r2SCAN on r2SCAN+rVV10 geometries run on Mo(110) (clean surface), surface Mo atom (bonded to H and 10 Mo, and to C and Al of the adsorbate; 0.1 Å above the adsorbate-free surface's top heavy atom) beside reacted AlEt3 (split into C4H10Al (on Mo) and C2H5 (on Mo)), coverage 0.89 per nm² (remark: other products may be lower) finished: net Bader charge of the molybdenum atom in the ground state = 0.12 e, Q_Bader of Mo (final state, incl. core-hole charge) = -0.35 e